crystal	symmetry	theory	ΔEf [eV/atom]
Al3ScO6	R3, no. 146	HSE	-3.2